{"compound": "tetragonal Ga2B4P5O20(PO4)", "space_group": "P-4", "method": "DFT (r2SCAN)", "magnetic moment [μB/atom]": 0.00}
{"compound": "rhombohedral Mg2ScTaO6 (magnesium scandium tantalum oxide)", "space_group": "R3", "system": "gap: G0W0", "method": "the Bethe-Salpeter equation (on r2SCAN's bands)", "BSE-calculated electron–hole binding energy of the lowest-lying spin-singlet exciton [eV]": 1.371, "E(first bright exciton) − E(S1) [meV]": 55, "total oscillator strength f_tot of the first bright exciton [per nm³]": 0.47, "oscillator strength of the first bright exciton along its strongest polarization direction [per nm³]": 0.7, "ΔEST [meV]": 185.7}
{"compound": "monoclinic Li3NbO4 (lithium niobium oxide)", "space_group": "C2", "method": "DFT (r2SCAN)", "calculated Eg^dir [eV]": 3.51}
{"compound": "Nb2InC MAX phase", "method": "DFT (r2SCAN)", "r2SCAN electron-phonon resistivity at 300 K in the lowest-resistivity direction [micro-ohm cm]": 20.03}